Computed values

Cr2IrB2 (Immm) by DFT-r2SCAN → plasma energy ħω_p 3.73 eV, root-mean-square Fermi velocity 3.48 ×10⁵ m/s, product of resistivity and mean free path 13.9 ×10⁻¹⁶ Ω m², smallest principal plasma frequency 2.62 eV, maximum Drude plasma frequency 4.80 eV, ρλ product along the best axis 9.90 ×10⁻¹⁶ Ω m²
Zr6MoRu5 (Cmmm) by DFT-r2SCAN → mean imaginary part of the interband dielectric function from 800 to 2500 nm 22
Ti6CO3N2 (C2/m) by DFT-r2SCAN (remark: metallic, and in good metals electrons carry most of the heat) → Pugh's ratio B/G 1.75, compressional wave velocity 9.07 km/s, v_t 5.17 km/s, mean sound speed 5.74 km/s, Debye characteristic temperature 800 K, lower limit of lattice thermal conductivity 2.4 W/m-K
C13H10FNO4S (Pc) by r2SCAN+rVV10 → minimum carbon–hydrogen bond distance d_min 1.08 Å, minimum oxygen–nitrogen bond distance d_min 1.23 Å, minimum carbon–fluorine bond distance d_min 1.34 Å, smallest carbon–carbon separation d_min 1.39 Å, minimum oxygen–sulfur bond distance d_min 1.45 Å